{"formula": "AlCo₈", "sg": "I4/mmm", "case": "(001) surface, t_film = 3.5 Å", "xc": "PBEsol", "surface energy per unit area [J/m2]": 2.77}
{"formula": "AuPdV", "sg": "I4mm", "case": "(110) surface, t_film = 7.8 Å", "xc": "LDA", "density of states within about 0.2 eV of the Fermi energy [states/eV per atom]": 0.940, "spin polarization near the Fermi level [%]": 22.31, "largest on-site spin moment [μ_B]": 1.923}
{"formula": "Sr₆CSeCl₆", "sg": "P4/mmm", "case": "neutral C_Cl (site 1 of 3), 28 atoms per supercell", "xc": "HSE06", "computed largest energy gap near the Fermi level [eV]": 0.275, "computed HOMO-LUMO gap [eV]": 0.000, "total spin moment m_s of the cell [μ_B]": 3, "largest on-site spin moment [μ_B]": 0.740}
{"formula": "Co₃V", "case": "(0001)-cut slab, thickness ~14 Å, Ni replacing the outermost Co atoms", "xc": "HSE06", "computed band gap E_g [eV]": 0.00}
{"formula": "Zn₄SSeTe₂", "sg": "I4̄2m", "xc": "r2SCAN", "atomic volume [A^3/atom]": 24.7}
{"formula": "CaCuAs", "sg": "P-62m", "xc": "PBEsol", "bulk modulus B [GPa]": 76}
{"formula": "Al₄Pt₂WTi", "sg": "Pmm2", "case": "Zn_Al (site 2 of 4), sublattice concentration 1/16", "xc": "r2SCAN", "lattice parameter a [Å]": 3.858, "b-axis length [Å]": 4.010, "unit-cell parameter c [Å]": 7.825, "average bond length at the dopant site (12 nearest neighbors) [Å]": 2.763, "relative change in volume per atom [%]": -0.161}
{"formula": "SnSi5C6", "sg": "Pmm2", "case": "Ga substituting for Sn, 1 in 6", "xc": "HSE06", "computed largest energy gap near the Fermi level [eV]": 1.391, "computed HOMO-LUMO gap [eV]": 0.000}